Computed values

- a-SiO2 (4.1 OH/nm²), band of the antisymmetric Si-O stretch of O bonded to two Si (one mode per cell) at the reacting site after the step O-H* + SiH2I2 → O-SiH2I* + HI, cell area 1.5 nm²: PBEsol (remark: one small patch, and a learned potential made the glass; the product may have lower forms) mean bond length ⟨r⟩ of the stretching bonds 1.624 angstrom
- Si(001)-(2×1):H surface (termination intact outside the sites involved), band of the B-Cl stretch of Cl bonded to B (mixed with the Si-B stretch of B bonded to two Cl and Si; one mode per cell) at the reacting site after the step BCl3(g) → BCl2* + Cl* (at the two atoms of one dimer (bare Si and bare Si)), cell area 2.4 nm²: PBEsol (remark: the product may have lower forms) mean bond length ⟨r⟩ of the stretching bonds 1.749 angstrom